DFT results

1. amorphous Si3N4 with surface densities of 4.3 NH2 and 4.3 NH per nm², dichlorobis(cyclopentadienyl)hafnium adsorbed, 1.16 nm² supercell, gas pressure 10 Pa: transition-state theory on rev-vdW-DF2//r2SCAN+rVV10 (remark: not checked against measurements; one patch of a glass that a learned potential made; the reference surface relaxed to a lower form; the slab has a lower form) log₁₀ of the equilibrium fractional surface coverage of the undissociated molecule at 250 °C, reactions excluded -6.6
2. wurtzite AlN co-doped with Ga (4.17% of cation sites) and Lu (4.17% of cation sites), stress-free, Al44Ga2Lu2N48 SQS supercell, one configuration, monodomain: hybrid DFT (HSE06) (remark: not checked against measurements) e33 1.56 C/m2, e31 -0.61 C/m2, e15 -0.33 C/m2, piezoelectric stress constant e31,f of a clamped thin film -1.11 C/m2
3. amorphous In-Ga-O with In:Ga = 3:1, O atom (bonded to 3 Ga; 3.65 Å from the defect) at an O vacancy holding two H (charge 0; as two H on metals; the missing O was bonded to 2 In and 2 Ga; nearest metals Ga at 2.1 Å, In at 2.1 Å, Ga at 2.2 Å, In at 2.5 Å and Ga at 3.3 Å): HSE06 on r2SCAN geometries (remark: such values missed their lab check; a learned potential made the glass) electric quadrupole coupling constant C_Q of the O-17 nucleus 3.44 MHz
4. gaseous Li(O2CH), name: (formato)lithium: r2SCAN-D4//ωB97X-D3(BJ) (remark: not checked against measurements) adiabatic IP (cation undergoes rearrangement) 9.14 eV
5. oxidative reaction between the HO2⁻ ion and the Ge–H bond of Ge(SiH3)2(OH)–H (model cluster for SiGe) in aqueous medium, reactants plus 3 explicit H2O, etchant conc. 1 M, multistep oxidative route: ωB97M-V/SMD//B3LYP-D4 (remark: this method missed its lab check; no saddle was found, so a constrained structure stands in for it) activation free energy from the separated reactants to the first transition state (Ge–O bond formation) at 25 °C 26.6 kJ/mol
6. isolated neutral Ar–Tc atom pair, head-on impact, CM-frame energies, lowest electronic state obtained: scalar-relativistic MP2 (remark: not checked against measurements) turning-point distance for a collision energy of 1000 eV 0.560 angstrom, turning-point distance for a collision energy of 3000 eV 0.3833 angstrom
7. a-Al2O3 with an OH site density of 7.2 sites/nm², reaction O-[C4H12NSi]* + MoCl5 → O-MoCl4* + [C4H12NSi]Cl at a full inhibitor layer of bis(dimethylamino)dimethylsilane (bound by SiMe2(NMe2)2 + H* → SiC4H12N* + C2H7N; 1.8 per nm²), slab cell with a surface area of 1.11 nm²: HSE06-D3(BJ)//r2SCAN+rVV10 (remark: not checked against measurements; an unconfirmed saddle; one patch of a glass that a learned potential made; other bonds change too; the slab has a lower form) ETS − E(separated reactants) 0.21 eV, activation barrier relative to the adsorbed state 0.87 eV
8. step from cyclo[CH(O)CH2CH2CHCHCH2CH2CH]* and O* (initial state) to cyclo[C(O)CH2CH2CHCHCH2CH2CH]* and OH* (final state) on the Cu(111) facet: harmonic transition-state theory on RPBE//rev-vdW-DF2 log10 of the forward rate constant in s⁻¹ at 200 °C, per site at unit coverages 3.4, log10 of the forward rate constant in s⁻¹ at 300 °C, per site at unit coverages 5.2, log10 of the forward rate constant in s⁻¹ at 400 °C, per site at unit coverages 6.4, 300 °C reverse rate constant per site at unit coverages, log10(k/s⁻¹) -0.9